Crystal; Symmetry; Case; Functional; Remark; ²⁷Al Fermi contact coupling A_iso [MHz]; ²⁷Al anisotropic hyperfine constant b (A∥ = a + 2b) [MHz]
wurtzite AlN; P63mc; B on Al's site next to a vacancy of Al, charge -1, spin 1, about C1 symmetry, nucleus: Al with 4 N at 1.88 to 1.94 Å, 1.94 Å from the atom with the most spin; r2SCAN on HSE06 geometries; the isotropic part lacks core polarization; -14.1; 0.27
alpha-Al2O3; R-3c; Mn_Al center, charge -1, spin 5/2, about C3 symmetry, nucleus: Al with 6 O at 1.83 to 2.02 Å, 2.82 Å from the atom with the most spin, mean of 3 alike; PBEsol on HSE06 geometries; the isotropic part lacks core polarization; 0.61; 0.82